Computed values

Calculations on the reaction in water in which the HO$_2$⁻ anion oxidizes the Ge–H bond of GeF$_3$-H (3 extra explicit H2O, [etchant] = 1 M, multistep oxidation pathway) with LC-ωPBE-D3(BJ)/SMD//B3LYP-D4 (remark: this method missed its lab check) yield a Gibbs energy of the fourth transition state relative to the separated reactants (2 H transfers, 25 °C) of -8.2 kJ/mol, a Gibbs energy of the fourth intermediate relative to the separated reactants (adduct, 25 °C) of -12.4 kJ/mol, a Gibbs energy of the fifth transition state relative to the separated reactants (H-O forms, Ge-H breaks and O-O breaks, 25 °C) of 58.8 kJ/mol and a Gibbs energy of the product complex relative to the separated reactants (25 °C) of -457.5 kJ/mol. With transition-state theory on HSE06-D3(BJ)//r²SCAN+rVV10, we obtain for the reaction GaCl3(g) → GaCl2* + Cl* (dissociative adsorption; GaCl2 goes to the Ga atom and Cl to the N atom) at two bonded surface atoms (bare Ga and bare N) on bare GaN(11$\bar{2}$0) (1.14 nm² surface cell) (remark: r2SCAN+rVV10 missed its lab check on barriers; a lower path may exist; its electronic state is in doubt) a log10 of the rate of crossing the barrier in s⁻¹ (from the gas at 1 Torr, per free site, 1100 °C) of 0.3, a log10 of the rate constant of crossing the barrier in s⁻¹ (from the adsorbed state, 700 °C) of -5.2, a log10 of the rate constant of crossing the barrier in s⁻¹ (from the adsorbed state, 900 °C) of -2.0 and a log10 of the rate constant of crossing the barrier in s⁻¹ (from the adsorbed state, 1100 °C) of 0.3. Calculations on the gas-phase dissociative ionization e⁻ + Al(MeCp)Me2 → AlMe2 + MeCp⁺ + 2 e⁻ with ωB97M-V//ωB97X-D3(BJ) (remark: not checked against measurements; a ground state's spin is unsure) yield a thermochemical threshold energy at 0 K of 11.47 eV. Calculations on Pt1 Tl2 [I4/mcm, #140] (r2SCAN-optimized geometry) with PBEsol yield a product ρλ of resistivity and mean free path (constant mean free path, along a) of 14.2 ×10⁻¹⁶ Ω m², a product ρλ of resistivity and mean free path (constant mean free path, along c) of 21.2 ×10⁻¹⁶ Ω m² and a product ρλ of resistivity and mean free path (constant mean free path, from the conductivity's mean over directions) of 16.0 ×10⁻¹⁶ Ω m². With HSE06, we obtain for a near-interface H interstitial at Al$_2$SiO$_5$ on GaN(0001) (5.1 Å into the GaN from interface 2, the N face, (000-1), of GaN against Al2SiO5, bonded to 1 Ga + 1 N at charge +1, bonded to 3 Ga at charge -1) (remark: one site in one model; this method missed its lab check) an effective correlation energy U (charge 0) of -1.74 eV. With HSE06, we obtain for the boron interstitial in zincite (ZnO) (Δμ$_i$ = 0 for all elements, relative to the elemental phases) (remark: a lower state may be missing; not checked against measurements) a formation energy with Fermi level in mid gap of -1.17 eV, a most stable charge with Fermi level in mid gap of 3 e and a formation energy with Fermi level at valence band top (charge +3) of -4.99 eV. Calculations on a surface Zn atom (bonded to 3 O, and to O of the adsorbate; 1.5 Å below the adsorbate-free surface's top heavy atom) beside intact adsorbed CO2 on InGaZnO$_4$ (amorphous, bare surface) (adsorbed at an areal density of 0.86/nm²) with r²SCAN+rVV10 (remark: one small patch, and a learned potential made the glass; a bond of the surface opens) yield a shortest bond length Zn-O of 1.91 Å, a longest bond length Zn-O of 2.07 Å and a bond length Zn-O (to the adsorbate) of 2.00 Å. With r²SCAN+rVV10, we obtain for the reaction Si-O + H2O → Si-OH + H-O of one molecule with one Si-O bond in amorphous phase of HfSiO$_4$ (reaction at Si in 4-fold O coordination, cleaving a representative 1.61 Å bond to O that is linked to 1 Si and 2 Hf at 96° and 159° to the cleaved bond) (remark: barely checked against measurements; a learned potential made the glass; other bonds change too; probably about 0.2 eV too low, to judge by coupled cluster on molecules; the search is unsure in glasses with a metal; the attacked bond doesn't fully break) a transition-state energy (relative to the free gas and the empty glass) of 1.14 eV. With HSE06, we obtain for substitutional defect Ti_Mo in an unsupported 2H-MoTe$_2$ sheet one monolayer thick (remark: not checked against measurements) a formation energy when neutral (from hcp Ti and bcc Mo) of -0.57 eV. With r2SCAN, we obtain for vacancy-mediated migration of aluminum in Ru1 Ti1 [Pm$\bar{3}$m, #221] (replacing titanium, with a titanium-site vacancy as its partner) (remark: not checked against measurements) a solute-vacancy binding energy (positive if they attract) of -0.15 eV. Calculations on Ir(acac)3/Ir(111) (acac: acetylacetonate) with detailed balance with unit sticking on rev-vdW-DF2 (remark: this method missed its lab check on binding energies) yield a log10 of the desorption rate constant in s⁻¹ (200 °C) of -1.2, a log10 of the desorption rate constant in s⁻¹ (300 °C) of 3.0 and a log10 of the desorption rate constant in s⁻¹ (400 °C) of 5.9. Calculations on Cu [Fm$\bar{3}$m, #225] (one-dimensional strain normal to (100), laterally clamped) with r2SCAN (remark: past the first instability in r2SCAN) yield a volume change (at 30% tensile strain) of 30.0 %, a volume change (at 33% tensile strain) of 33.0 %, a volume change (at 36% tensile strain) of 36.0 %, a volume change (at 39% tensile strain) of 39.0 % and a volume change (at 42% tensile strain) of 42.0 %.